Computed values

η-Ti₄Ni₂O | DFT-r2SCAN | formation energy -1.1 eV per atom
Ba₂Sr₆Ni in Fm3̄m, No. 225 | DFT-PBEsol | formation energy 0.0 eV per atom
ZrCuGa in P6₃/mmc, No. 194 | DFT-r2SCAN | volume 16 Å3/atom
huntite-type ErFe₃(BO₃)₄(101̄1) slab in R32, No. 155 | r²SCAN+U | E_ad of NH₃ on a metal(loid) cation -1.56 eV
Pd₂MnAl in I4/mmm, No. 139 | DFT-PBEsol (remark: the magnetic order is undecided) | max. atomic moment 3.72 Bohr magnetons | saturation magnetization 0.00 T | Fermi-level spin polarization magnitude 0.00 % | E(lowest non-FM order) − E(FM) -3 meV per magnetic atom; vs experimental value: Pd2MnAl (phase not stated): ordered moment = 4.4 μB (for Mn, disordered, neutron diffraction)
In3Se4 in R-3m | DFT-r2SCAN | volume 26 Å3/atom
K₂Pb₂O₃(4 1 1) slab in I2₁3, No. 199 | r²SCAN+rVV10 (remark: perhaps lowered by a distortion) | E_surf 0.6 J/m^2
ordered Mg₀.₅Cd₀.₅SiAs₂(1 0 1) slab in I4̄, No. 82 | DFT-r2SCAN | E_surf 0.8 J/m^2
Mn₂Pd₉Tl(1 1 3) slab in P4/mmm, No. 123 | DFT-r2SCAN | E_surf 1.3 J/m^2
AgCuCdSiSe₄ in I4̄, No. 82 | DFT-r2SCAN | formation energy -0.5 eV per atom
La₂MoO₅ in P4/m, No. 83 | r²SCAN+U | mass density 6.14 g/cc | decomposition energy ΔE_d (compound minus competing phases) 51 meV per atom
FeTi₂O₅(1 0 1̄) slab in C2/c, No. 15, on: cation | r²SCAN+U (remark: with the H2O and NH3 split) | adsorption energy difference (H₂O minus NH₃) at a metal or metalloid cation site -0.28 eV